Calculated properties

Q: What does VASP (PBEsol) give for GaSb doped to 10^20.6 cm⁻³ with zinc, grown at 700 °C in 10^−1 bar of hydrogen with the anion chemical potential a fraction 1 of the way from the anion-poor to the anion-rich limit, and subsequently annealed at 400 °C?
A: The base-10 logarithm of the hole concentration per cm³ is 20.60 and the log10 dopant solubility [cm^-3] is 20.81.